DFT results

| formula | space group | functional | result |
|---|---|---|---|
| PdTe | Imm2, no. 44 | r²SCAN | unscreened free-electron (Drude) plasma energy 3.87 eV; minimum unscreened ħω_p over polarizations 2.81 eV; lowest volume plasmon energy Ep 15.83 eV; Q_LSP (−ε′/ε″) at 633 nm 1.0; total solar absorptance of an opaque surface 33 %; visible light transmittance of a 10 nm film 36 % |
| In₂GaSn | P4/mmm, no. 123 | r²SCAN | unscreened free-electron (Drude) plasma energy 9.77 eV; minimum unscreened ħω_p over polarizations 9.55 eV; lowest volume plasmon energy Ep 12.08 eV; Q_LSP (−ε′/ε″) at 633 nm 1.9; total solar absorptance of an opaque surface 12 %; visible light transmittance of a 10 nm film 11 % |
| Nb₅Ru₆Sb | Immm, no. 71 | r²SCAN | unscreened free-electron (Drude) plasma energy 2.97 eV; minimum unscreened ħω_p over polarizations 2.00 eV; lowest volume plasmon energy Ep 23.18 eV; total solar absorptance of an opaque surface 41 %; visible light transmittance of a 10 nm film 11 %; width of the hyperbolic region 0.00 eV |
| BaMg₆Al₂ | P4/mmm, no. 123 | r²SCAN | unscreened free-electron (Drude) plasma energy 4.90 eV; minimum unscreened ħω_p over polarizations 4.76 eV; lowest volume plasmon energy Ep 10.84 eV; Q_LSP (−ε′/ε″) at 633 nm 0.77; total solar absorptance of an opaque surface 29 %; visible light transmittance of a 10 nm film 20 % |
| ScZrPSe | R3m, no. 160 | r²SCAN | unscreened free-electron (Drude) plasma energy 2.18 eV; minimum unscreened ħω_p over polarizations 1.45 eV; lowest volume plasmon energy Ep 18.71 eV; total solar absorptance of an opaque surface 51 %; visible light transmittance of a 10 nm film 45 %; width of the hyperbolic region 0.00 eV |
| Mg₈RhBi₂ | C2/m, no. 12 | r²SCAN | unscreened free-electron (Drude) plasma energy 3.72 eV; minimum unscreened ħω_p over polarizations 3.41 eV; lowest volume plasmon energy Ep 12.01 eV; total solar absorptance of an opaque surface 42 %; visible light transmittance of a 10 nm film 20 %; width of the hyperbolic region 0.00 eV |
| Sr₄MgIn₂ | R3̄m, no. 166 | r²SCAN | unscreened free-electron (Drude) plasma energy 1.88 eV; lowest volume plasmon energy Ep 9.59 eV; total solar absorptance of an opaque surface 47 %; visible light transmittance of a 10 nm film 30 %; width of the hyperbolic region 0.00 eV; average interband dielectric loss factor ε″ over the 800–2500 nm band 24 |
| Sr₂AuGe | P2₁/m, no. 11 | r²SCAN | unscreened free-electron (Drude) plasma energy 2.46 eV; minimum unscreened ħω_p over polarizations 1.41 eV; lowest volume plasmon energy Ep 10.84 eV; Q_LSP (−ε′/ε″) at 633 nm 0.22; total solar absorptance of an opaque surface 53 %; visible light transmittance of a 10 nm film 39 % |
| LaYPdCu | Amm2, no. 38 | r²SCAN | unscreened free-electron (Drude) plasma energy 3.66 eV; minimum unscreened ħω_p over polarizations 2.95 eV; lowest volume plasmon energy Ep 11.38 eV; Q_LSP (−ε′/ε″) at 633 nm 0.15; total solar absorptance of an opaque surface 42 %; visible light transmittance of a 10 nm film 36 % |
| Pd₃AuSn | C2/c, no. 15 | r²SCAN | unscreened free-electron (Drude) plasma energy 6.03 eV; minimum unscreened ħω_p over polarizations 5.31 eV; Q_LSP (−ε′/ε″) at 633 nm 0.44; total solar absorptance of an opaque surface 35 %; visible light transmittance of a 10 nm film 33 %; width of the hyperbolic region 0.00 eV |
| Sr₂MgAg₃Zn₄ | P4̄m2, no. 115 | r²SCAN | unscreened free-electron (Drude) plasma energy 5.31 eV; minimum unscreened ħω_p over polarizations 4.24 eV; lowest volume plasmon energy Ep 9.27 eV; Q_LSP (−ε′/ε″) at 633 nm 1.9; total solar absorptance of an opaque surface 21 %; visible light transmittance of a 10 nm film 39 % |
| ScHf₂CuAu₂Zn₃ | Amm2, no. 38 | r²SCAN | unscreened free-electron (Drude) plasma energy 3.56 eV; minimum unscreened ħω_p over polarizations 1.93 eV; lowest volume plasmon energy Ep 13.20 eV; Q_LSP (−ε′/ε″) at 633 nm 0.10; total solar absorptance of an opaque surface 42 %; visible light transmittance of a 10 nm film 22 % |
| YGa₂Al₂ | I4/mmm, no. 139 | r²SCAN | unscreened free-electron (Drude) plasma energy 5.75 eV; minimum unscreened ħω_p over polarizations 5.36 eV; lowest volume plasmon energy Ep 14.32 eV; Q_LSP (−ε′/ε″) at 633 nm 0.21; total solar absorptance of an opaque surface 36 %; visible light transmittance of a 10 nm film 19 % |
| La₂NiGe | Pnma, no. 62 | r²SCAN | unscreened free-electron (Drude) plasma energy 1.64 eV; minimum unscreened ħω_p over polarizations 1.46 eV; lowest volume plasmon energy Ep 12.96 eV; total solar absorptance of an opaque surface 47 %; visible light transmittance of a 10 nm film 27 %; width of the hyperbolic region 0.00 eV |
| Nb₆Mo₅Al | Immm, no. 71 | r²SCAN | unscreened free-electron (Drude) plasma energy 4.56 eV; minimum unscreened ħω_p over polarizations 4.24 eV; lowest volume plasmon energy Ep 15.27 eV; Q_LSP (−ε′/ε″) at 633 nm 0.14; total solar absorptance of an opaque surface 35 %; visible light transmittance of a 10 nm film 15 % |
| Ag₅ZnGa₆ | C2/m, no. 12 | r²SCAN | unscreened free-electron (Drude) plasma energy 8.23 eV; minimum unscreened ħω_p over polarizations 6.98 eV; lowest volume plasmon energy Ep 11.51 eV; Q_LSP (−ε′/ε″) at 633 nm 1.5; total solar absorptance of an opaque surface 16 %; visible light transmittance of a 10 nm film 19 % |
| YPdGa6 | P4/mmm | r²SCAN | unscreened free-electron (Drude) plasma energy 5.12 eV; minimum unscreened ħω_p over polarizations 3.68 eV; lowest volume plasmon energy Ep 14.31 eV; Q_LSP (−ε′/ε″) at 633 nm 0.09; total solar absorptance of an opaque surface 34 %; visible light transmittance of a 10 nm film 17 % |
| CaPd₂Sn | Pmmn, no. 59 | r²SCAN | unscreened free-electron (Drude) plasma energy 4.95 eV; minimum unscreened ħω_p over polarizations 3.11 eV; lowest volume plasmon energy Ep 11.39 eV; Q_LSP (−ε′/ε″) at 633 nm 0.64; total solar absorptance of an opaque surface 40 %; visible light transmittance of a 10 nm film 43 % |
| Ta7In | Cmmm | r²SCAN | unscreened free-electron (Drude) plasma energy 4.26 eV; minimum unscreened ħω_p over polarizations 3.49 eV; lowest volume plasmon energy Ep 20.92 eV; Q_LSP (−ε′/ε″) at 633 nm 0.10; total solar absorptance of an opaque surface 39 %; visible light transmittance of a 10 nm film 21 % |
| Ca₂Zn₃Ge | Fmmm, no. 69 | r²SCAN | unscreened free-electron (Drude) plasma energy 3.30 eV; minimum unscreened ħω_p over polarizations 3.08 eV; lowest volume plasmon energy Ep 12.66 eV; Q_LSP (−ε′/ε″) at 633 nm 0.22; total solar absorptance of an opaque surface 41 %; visible light transmittance of a 10 nm film 27 % |
| La4ScZn | P4/mmm | r²SCAN | unscreened free-electron (Drude) plasma energy 3.40 eV; minimum unscreened ħω_p over polarizations 2.19 eV; lowest volume plasmon energy Ep 10.59 eV; Q_LSP (−ε′/ε″) at 633 nm 0.44; total solar absorptance of an opaque surface 35 %; visible light transmittance of a 10 nm film 21 % |
| Sr₂Rh₅Zn₁₂ | R3̄m, no. 166 | r²SCAN | unscreened free-electron (Drude) plasma energy 2.61 eV; minimum unscreened ħω_p over polarizations 2.48 eV; lowest volume plasmon energy Ep 12.43 eV; Q_LSP (−ε′/ε″) at 633 nm 0.23; total solar absorptance of an opaque surface 38 %; visible light transmittance of a 10 nm film 26 % |
| CaScRh₂ | P4/mmm, no. 123 | r²SCAN | unscreened free-electron (Drude) plasma energy 5.82 eV; minimum unscreened ħω_p over polarizations 5.51 eV; lowest volume plasmon energy Ep 10.62 eV; Q_LSP (−ε′/ε″) at 633 nm 0.56; total solar absorptance of an opaque surface 38 %; visible light transmittance of a 10 nm film 42 % |
| WRuIr6 | P4/mmm | r²SCAN | unscreened free-electron (Drude) plasma energy 6.53 eV; minimum unscreened ħω_p over polarizations 6.25 eV; Q_LSP (−ε′/ε″) at 633 nm 0.18; total solar absorptance of an opaque surface 27 %; visible light transmittance of a 10 nm film 10 %; width of the hyperbolic region 0.00 eV |
| SrIn₂Al₂ | I4/mmm, no. 139 | r²SCAN | unscreened free-electron (Drude) plasma energy 4.44 eV; minimum unscreened ħω_p over polarizations 2.67 eV; lowest volume plasmon energy Ep 11.62 eV; total solar absorptance of an opaque surface 37 %; visible light transmittance of a 10 nm film 14 %; width of the hyperbolic region 0.24 eV |
| PdAsS | Pca2₁, no. 29 | r²SCAN | unscreened free-electron (Drude) plasma energy 3.40 eV; minimum unscreened ħω_p over polarizations 2.86 eV; lowest volume plasmon energy Ep 20.03 eV; total solar absorptance of an opaque surface 50 %; visible light transmittance of a 10 nm film 30 %; width of the hyperbolic region 0.00 eV |
| Ag₅ZnSb | P4/mmm, no. 123 | r²SCAN | unscreened free-electron (Drude) plasma energy 6.97 eV; minimum unscreened ħω_p over polarizations 6.84 eV; lowest volume plasmon energy Ep 8.51 eV; Q_LSP (−ε′/ε″) at 633 nm 1.8; total solar absorptance of an opaque surface 21 %; visible light transmittance of a 10 nm film 36 % |
| LiBeB₁₄ | Imma, no. 74 | r²SCAN | unscreened free-electron (Drude) plasma energy 2.33 eV; minimum unscreened ħω_p over polarizations 1.85 eV; total solar absorptance of an opaque surface 69 %; visible light transmittance of a 10 nm film 81 %; width of the hyperbolic region 0.00 eV; average interband dielectric loss factor ε″ over the 800–2500 nm band 11 |
| InGa₆Al | P4/mmm, no. 123 | r²SCAN | unscreened free-electron (Drude) plasma energy 10.29 eV; minimum unscreened ħω_p over polarizations 10.08 eV; lowest volume plasmon energy Ep 13.38 eV; Q_LSP (−ε′/ε″) at 633 nm 2.9; total solar absorptance of an opaque surface 8 %; visible light transmittance of a 10 nm film 8 % |
| ScGaGe | Cmmm | r²SCAN | unscreened free-electron (Drude) plasma energy 5.50 eV; minimum unscreened ħω_p over polarizations 5.08 eV; lowest volume plasmon energy Ep 15.66 eV; Q_LSP (−ε′/ε″) at 633 nm 0.30; total solar absorptance of an opaque surface 34 %; visible light transmittance of a 10 nm film 21 % |
| Y₂SnTe | R3̄m, no. 166 | r²SCAN+rVV10 | unscreened free-electron (Drude) plasma energy 2.22 eV; minimum unscreened ħω_p over polarizations 2.07 eV; lowest volume plasmon energy Ep 14.62 eV; total solar absorptance of an opaque surface 59 %; visible light transmittance of a 10 nm film 38 %; width of the hyperbolic region 0.00 eV |
| CaZnAl₂ | Cmcm, no. 63 | r²SCAN | unscreened free-electron (Drude) plasma energy 4.01 eV; minimum unscreened ħω_p over polarizations 2.72 eV; lowest volume plasmon energy Ep 13.22 eV; Q_LSP (−ε′/ε″) at 633 nm 0.08; total solar absorptance of an opaque surface 38 %; visible light transmittance of a 10 nm film 17 % |